Computed values

monoclinic MgS2Se2Zn3 in Pm / evGW0@r²SCAN / calculated band gap: 3.5 eV
(100) tetragonal CSi7 surface in I-42m, 12.9 Å slab / HSE06 hybrid DFT / conduction band minimum below the vacuum level: 4.6 eV
TiCrC2 in P63/mmc, neutral C vacancy, 32-atom cell, from the pure elements / MS1 (remark: doubtful: it includes the strain energy of another functional's geometry) / formation energy E_f: 0.8 eV
monoclinic Cl4OOsTl in C2/m / mBEEF (remark: doubtful: it includes the strain energy of another functional's geometry) / heat of formation: -0.8 eV/atom
monoclinic I6InY in C2 / r²SCAN+D3(BJ) / heat of formation: -1.4 eV/atom
hexagonal B2In3Rh6Sn2 in P-62m / DFT-LDA / mean density of states in a window of roughly ±0.4 eV centred on E_F: 0.362 states/eV per atom
orthorhombic GaInS2Se in Cmc21, sheet, 1L / HSE06+D3 / mean nearest-neighbor separation: 2.354 Å / vertical distance between the top and bottom atoms: 7.372 Å / unit-cell parameter a: 3.852 Å / lattice parameter b: 6.221 Å
monoclinic Hf2Se8TiZr in C2/m, sheet, 2-layer stack / DFT-LDA / conduction band minimum below the vacuum level: 5.6 eV
orthorhombic MoSi10W4 in Immm, neutral Mo-on-W antisite defect (site 1 of 2), calculated in a cell of 30 atoms / DFT (PBEsol) / mean density of states in a window of roughly ±0.4 eV centred on E_F: 0.124 states/eV per atom
(010) monoclinic CdMgSe4Zn2 surface in Cm, 10.3 Å slab / DFT (PBEsol) / surface energy γ: 0.4 J/m^2
SnGe3STe3 in Pm / r2SCAN meta-GGA / unit-cell parameter a: 4.488 Å / lattice parameter b: 8.284 Å / cell parameter along the c axis: 6.060 Å
monoclinic CuGaPt4 in C2/m / HISS / calculated band gap: 0.0 eV
Pt6AuGa in P4/mmm, neutral Ga vacancy, 32-atom cell / r²SCAN+SOC / mean density of states in a window of roughly ±0.4 eV centred on E_F: 0.847 states/eV per atom
SnHgSe2 in R3m, sheet, 3 layers / SevenNet-l3i5+D3(BJ) (machine-learned potential) / energy of cleavage: 0.4 J/m^2
monoclinic Co3Fe2PdPt in Cm / r2SCAN meta-GGA (remark: doubtful: it includes the strain energy of another functional's geometry) / heat of formation: 0.0 eV/atom
(110) tetragonal Ca4Sr3Zn surface in P4/mmm, 8.2 Å slab / r2SCAN meta-GGA / mean nearest-neighbor separation: 3.660 Å / geometric slab thickness excluding atomic radii: 6.071 Å / shortest interatomic distance: 3.090 Å
Nb3Al5 in P4/mmm / HSE06 hybrid DFT / mean density of states in a window of roughly ±0.4 eV centred on E_F: 0.340 states/eV per atom
A15 AuTa3, Zr-for-Ta substitution, 1 out of 24 / r2SCAN meta-GGA (remark: doubtful: the average over energy may be far from the value at the Fermi level itself, and can even change the other way) / mean density of states in a window of roughly ±0.4 eV centred on E_F: 1.050 states/eV per atom
tetragonal BNi3 in I-4 / DFT-LDA / mean density of states in a window of roughly ±0.4 eV centred on E_F: 0.867 states/eV per atom
MgCdSSe in P3m1, (11-20) surface, 4.2 Å film / PET-MAD-S 1.6+D3(BJ) (machine-learned potential) / surface energy γ: 0.5 J/m^2
trigonal CaO2Zn in P3121, Ag-for-Zn substitution, 1 out of 9 / SOGGA11 (remark: doubtful: it includes the strain energy of another functional's geometry) / substitution energy E_sub: 3.4 eV
(11-20) rhombohedral B2Ga3P3Sb2 surface in R3m, 3.8 Å slab / DFT (PBEsol) / surface energy γ: 0.4 J/m^2
rhombohedral Pt2S3 in R-3m / rev-vdW-DF2 / mean density of states in a window of roughly ±0.4 eV centred on E_F: 0.247 states/eV per atom
(001) C54 Ge2Ti surface, 6.5 Å slab / DFT (PBEsol) / surface energy γ: 1.8 J/m^2
monoclinic Bi3La6SbTe2 in C2/m, neutral Te monovacancy, 36-atom host supercell, chemical potentials taken from the elemental phases / DFT (PBEsol) (remark: doubtful: it relaxed to a cell whose proportions differ from the given one's by over 8%) / formation energy E_f: 4.2 eV
tetragonal Pt3Rh2 in I4/mmm / AM05 / mean density of states in a window of roughly ±0.2 eV centred on E_F: 1.817 states/eV per atom
orthorhombic La2Pd4ScSi3 in C222, As-for-Si substitution (5-fold site), 1 out of 9 / HSE06 hybrid DFT (remark: doubtful: it includes the strain energy of another functional's geometry) / substitution energy E_sub: -0.5 eV
monoclinic Ag3Ga2Sc2 in C2/m, Hg-for-Ga substitution, 1 out of 8 / DFT (PBEsol) / mean density of states in a window of roughly ±0.4 eV centred on E_F: 0.575 states/eV per atom
InMnGaF6 in P312 / r2SCAN meta-GGA / effective mass of electrons: 0.51 m_e
monoclinic Ge2SiSn in Pm, neutral Sn-on-Ge antisite defect (next to 3 Ge and 1 Sn), calculated in a cell of 32 atoms / HSE06 hybrid DFT / calculated E_LUMO − E_HOMO: 0.139 eV
(001) tetragonal Fe4ScSi2 surface in P42/mnm, 9.3 Å slab / HSE06 hybrid DFT (remark: doubtful: it includes the strain energy of another functional's geometry) / surface energy γ: 1.6 J/m^2
hexagonal BGe2Mn6 in P-62m, neutral Mn monovacancy (13-fold site), 27-atom host supercell, chemical potentials taken from the elemental phases / DFT-LDA (remark: doubtful: it includes the strain energy of another functional's geometry) / formation energy E_f: 1.1 eV